Computed values

| formula | space group | system | theory | remark | result |
|---|---|---|---|---|---|
| rhombohedral Mo₂P₂O | R3̄m | - | BLYP | - | volume 19.4 Å³ per atom |
| InS (indium monosulfide) | - | 2D sheet, double layer, 180° relative rotation, S facing a hollow of the other layer | rVV10 | - | electron affinity 5.18 eV |
| In4AsPSb2 | P-42m | 1 + 1 superlattice | DFT-PBE | - | volume 32.1 Å³ per atom |
| orthorhombic Pd₃Au₂ | Immm | - | DFT-PBE | - | volume 16.3 Å³ per atom |
| In2Te3 | - | sheet, two layers, parallel, Te over In | PBE+D3(BJ) | - | density of states within about 0.2 eV of the Fermi level 0.523 states/eV per atom; binding energy of the two layers 0.358 J/m² |
| hexagonal ordered Zr₀.₅Ti₀.₅ | P6̄m2 | 1/1 superlattice | PET-OMAD-S (machine-learned potential) | - | volume 19.6 Å³ per atom |
| trigonal ZrHfCN | P3m1 | - | DFT-r2SCAN | - | theoretical band gap 0.00 eV |
| trigonal WTiZrN₃ | P3m1 | - | DFT-PBEsol | - | density 9.814 g/cm³; mean distance to the nearest neighbour 2.149 Å; lattice constant a 3.064 Å; lattice constant c 7.596 Å; mean distance from W to its 6 nearest neighbours 2.155 Å |
| ZrSeTe | - | 2D sheet, parallel-stacked bilayer, Se on top of Te | PBE+D3(BJ) | - | lattice constant a 3.820 Å; mean distance to the nearest neighbour 2.753 Å; height between the outermost atoms 10.43 Å; spacing of the two layers' centres 7.015 Å |
| orthorhombic InYOSe | Pmm2 | - | MACE-MPA-0 (machine-learned potential) | - | energy of formation -1.65 eV per atom |
| TiSe₂ (titanium diselenide) | - | 2D sheet, parallel-stacked bilayer with Se directly above non-interfacial Se | DFT-r2SCAN | - | work function 5.45 eV |
| monoclinic CoFeSb₂PS | Pm | 1/1 superlattice | PET-OMat-S (machine-learned potential) | - | volume 17.0 Å³ per atom |
| GaInSeTe | - | 2D sheet, parallel-stacked bilayer, Se on top of Ga | HSE06@PBE | doubtful | ionization potential 5.14 eV |
| WSSe | - | 2D sheet, two stacked monolayers, same orientation, selenium over hollow sites | LDA+SOC | - | theoretical smallest direct gap 1.032 eV |
| orthorhombic VHfLi₂ | Pmmm | - | PET-OMAD-S (machine-learned potential) | - | bulk modulus 58 GPa |
| Fe2PdPtNi4 | Pmm2 | 1 + 1 superlattice | EAM (force field) | - | shear modulus (Hill average) 53.90 GPa; Young's modulus (Hill average) 146.1 GPa; highest zone-centre vibration of the computed cell 286.8 cm⁻¹; Poisson's ratio (Hill average) 0.355; longitudinal speed of sound in a polycrystal 4.607 km/s; transverse speed of sound in a polycrystal 2.184 km/s |
| tetragonal SnZn₂Ru₄Ge | P4/mmm | 1/1 superlattice | PET-OMat-S (machine-learned potential) | - | bulk modulus 178 GPa |
| orthorhombic ordered Si₀.₅Ge₀.₅ | Pmma | 4/4 superlattice | DFT-PBEsol | - | density 3.927 g/cm³; mean distance to the nearest neighbour 2.392 Å; lattice constant a 3.926 Å; lattice constant b 3.923 Å; lattice constant c 11.06 Å; mean distance from Si to its 4 nearest neighbours 2.377 Å |
| monoclinic PdPtTe₂Se₂ | P2/m | 1/1 superlattice | DFT-PBEsol | - | density of states within about 0.4 eV of the Fermi level 0.405 states/eV per atom |
| trigonal SbAlNAs | P3m1 | - | MACE-MPA-0 (machine-learned potential) | - | shear modulus (Hill average) 18.01 GPa; Young's modulus (Hill average) 49.77 GPa; elastic constant C11 115.9 GPa; elastic constant C12 81.20 GPa; elastic constant C13 35.24 GPa; elastic constant C33 108.9 GPa |
| monoclinic PbSnSi₂CGe₃ | Pm | 2/2 superlattice | DFT-r2SCAN | - | density 5.599 g/cm³; mean distance to the nearest neighbour 2.239 Å; lattice constant a 6.540 Å; lattice constant b 3.968 Å; lattice constant c 14.07 Å; β of the conventional cell 96.31 ° |
| tetragonal Fe₂Pd | I4/mmm | - | revTPSS | - | density of states within about 0.4 eV of the Fermi level 0.862 states/eV per atom; spin polarisation near the Fermi level -62.57 %; largest spin moment on one atom 2.842 μB |
| tetragonal ordered Al₀.₅Ga₀.₅P | P4̄m2 | 2/2 superlattice | MACE-MPA-0+D3(BJ) (machine-learned potential) | - | bulk modulus 93 GPa |
| WO₂ (tungsten dioxide) | - | 2D sheet, two stacked monolayers, same orientation, oxygen over hollow sites | DFT-PBE | - | electron affinity 5.09 eV |